Computed values

We ran harmonic transition-state theory on RPBE//rev-vdW-DF2 on the bond scission of adsorbed CHCHCHCHCH that gives CHCHCCHCH* and H* on rhodium (100) and found that its log10 of the forward rate constant in s⁻¹ (200 °C) is 12.0, its log10 of the forward rate constant in s⁻¹ (300 °C) is 12.2, its log10 of the forward rate constant in s⁻¹ (400 °C) is 12.4 and its log10 of the backward rate constant in s⁻¹ (300 °C, per site at unit coverages) is 7.7.
When Co on the Ni site at the (011) twin boundary in MnP-type NiSi (solute swapped for a Ni atom 2.7 Å from the plane of the boundary, one per 0.66 nm² of boundary area) is calculated with DFT-r2SCAN (remark: not checked against measurements), the segregation energy from a substitutional site in bulk NiSi (negative if bound) is 0.01 eV.
When RuF5* + Al* → RuF4* + AlF* on the Al/Ru-terminated RuAl(110) surface is calculated with optB88-vdW//rev-vdW-DF2 (remark: the same calculation in rev-vdW-DF2 missed its lab check; the top lies below the separated reactants or products), the activation barrier from the separately adsorbed reactants is -0.05 eV.
We ran r2SCAN+rVV10 on the reaction Zn(CH3)2(g) → ZnCH3* + CH3* (dissociative adsorption; ZnCH3 goes to the P atom and CH3 to the In atom) at two top atoms that face each other across a trough (bare In and bare P) on clean (110)-oriented InP surface (1.47 nm² slab cell) and found that its Zn-P distance at the transition state (a bond that the reaction forms) is 2.45 Å, its C-In distance at the transition state (a bond that the reaction forms) is 2.41 Å, its Zn-C distance at the transition state (a bond that the reaction breaks) is 2.11 Å and its lower bound on the transition state's imaginary frequency is 203 cm-1.
When an O atom (in C8H19HfO3; bonded to C and Hf) of the adsorbed product of the step O-Hf(OtBu)3* + H2O → O-Hf(OH)(OtBu)2* + tBuOH (earlier: Hf(OtBu)4 binds at O-H and loses OtBu as tBuOH) on hydroxylated monoclinic HfO2(-111), with 2.3 terminal OH and 2.3 bridging OH per nm² (coverage 0.76 per nm²) is calculated with r2SCAN ΔSCF on r2SCAN+rVV10 geometries (remark: its lab check passed, but had no case like this; the product may have lower forms), the core-level O 1s binding energy (from the vacuum level of the adsorbate-free surface, calibrated to one measured line) is 536.29 eV, the core-level O 1s binding-energy shift (relative to the substrate's own line) is 1.08 eV, the initial-state part of the O 1s shift (relative to the substrate's own line) is 0.33 eV and the final-state (screening) part of the O 1s shift (relative to the substrate's own line) is 0.75 eV.
When the gas-phase reaction Ti(hmds)(OMe)3 → Ti(OMe)3 + hmds (hmds: bis(trimethylsilyl)amido) is calculated with a collision-limit estimate on ωB97M(2)//PBE0-D3(BJ) (remark: not checked against measurements), the log10 of an upper bound on the high-pressure rate constant in s⁻¹ (200 °C) is -20.1, the log10 of an upper bound on the high-pressure rate constant in s⁻¹ (300 °C) is -12.8 and the log10 of an upper bound on the high-pressure rate constant in s⁻¹ (400 °C) is -7.6.
We ran DFT-HSE06 on a defect pair of Si replacing B and a N monovacancy (SiB–VN) in h-boron nitride (at the measured lattice, charge -1, spin 1/2, about C2 symmetry, nucleus: Si with 2 N at 1.85 to 1.86 Å and 2 B at 1.96 to 1.97 Å, part of the defect and with the most spin) (remark: the isotropic part lacks core polarization) and found that its isotropic ²⁹Si hyperfine coupling a is -25.1 MHz and its axial ²⁹Si hyperfine coupling b (A∥ = a + 2b) is -47.1 MHz.
We ran r2SCAN+rVV10 on an isolated Hf atom adsorbed on the clean α-Al2O3(0001) surface and found that its distance to the nearest O atom (at the easiest hop's saddle) is 1.99 Å, its height above the clean surface's outermost atom (at the easiest hop's saddle) is 1.55 Å, its Bader charge (at the easiest hop's saddle) is 0.83 e and its magnitude of its Hirshfeld spin moment (at the easiest hop's saddle) is 0.61 μB.
We ran DFT-PBEsol on the band of the symmetric N-H stretch of weakly hydrogen-bonded NH2 bonded to Si (one mode per cell) at the reacting site after the step N-H* + HfCl4 → N-HfCl3* + HCl on β-Si3N4(10-10) surface terminated with 4.5 NH2 and 4.5 NH per nm² (lateral cell size 1.3 nm²) (remark: not checked against measurements; the product may have lower forms) and found that its infrared intensity (per cell, field normal to the surface) is 1.8 km/mol.
We ran DFT (LDA) on anatase TiO2 co-doped with 2 Y and 1 W on Ti sites per 16 formula units (lowest-energy configuration found, zero stress, space group P1, axes of the ideal anatase cell with a ≤ b) (remark: not checked against measurements; the cell is polar, so this may be a frozen ferroelectric's response; includes local shifts around the defects) and found that its ionic polarization from formal charges is 6.0 μC/cm².
When a Zn atom (bonded to 4 O; to 5 O without the defect; 3.85 Å from the defect) at an O vacancy (charge +2; the missing O was bonded to 1 In and 2 Ga; nearest metals Ga at 2.2 Å, In at 2.2 Å, Ga at 2.8 Å, Zn at 3.0 Å and In at 3.1 Å) in amorphous mixed oxide of indium, gallium and zinc in the atomic proportions 2:3:1 is calculated with HSE06 on r2SCAN geometries (remark: such values missed their lab check; a learned potential made the glass), the quadrupole coupling C_Q of ⁶⁷Zn is 27.2 MHz.
We ran HSE06-D3(BJ)//r2SCAN+rVV10 on the reaction OH* + H2O2 → OOH* + H2O (surface group's replacement) on hydroxylated hexagonal La2O3(0001), with 10.0 OH per nm² (1.20 nm² cell) (remark: not checked against measurements) and found that its adsorption energy before reaction (negative if bound) is -1.25 eV and its reaction energy (from the separated reactants to the separated products, at the best site found) is -0.53 eV.
We ran RPBE on rescaled PBEsol geometries on mode I cleavage on (001) in FeNi (No. 123) (CuAu-type (L1_0), complementary Ni and Fe terminations, layers 1.77 Å apart before cleavage) (remark: not checked against measurements) and found that its relaxed work of separation (both faces together, in the 1×1 cell) is 4.33 J/m², its rigid work of separation (both faces together, unrelaxed) is 4.38 J/m² and its peak traction (in rigid separation, estimated at PBEsol's peak opening) is 29.9 GPa.
When zinc blende GaN with Mg on 4.17% of the cation sites and Sn on 4.17% of the cation sites (stress-free, one quasi-random Ga44Mg2Sn2N48 cell) is calculated with HSE06 on r2SCAN+rVV10 geometries (remark: not checked against measurements), the energy relative to the wurtzite phase is 28.8 meV per formula unit.
We ran DD-PBE0 on r2SCAN geometries on interstitial Sn in amorphous TiO2 (charge +4, Fermi level at the gap centre, ⟨lowest-energy site⟩ averaged over the simulation cells) (remark: not checked against measurements; a learned potential made the glass) and found that its solution energy (against a free Sn atom) is -6.34 eV.
When an intermediate of the gas-phase ligand exchange Ru(acac)2(CO)2 + AlH3 → RuH(acac)(CO)2 + AlH2(acac) (singlet, with both the old and the new bonds; acac: acetylacetonate) is calculated with ωB97X-D3(BJ), the Ru-O distance (bond that the reaction breaks) is 2.11 Å, the Ru-O Mayer bond order (bond that the reaction breaks) is 0.31, the Al-H distance (bond that the reaction breaks) is 1.78 Å, the Al-H Mayer bond order (bond that the reaction breaks) is 0.34, the Ru-H distance (bond that the reaction forms) is 1.63 Å and the Ru-H Mayer bond order (bond that the reaction forms) is 0.60.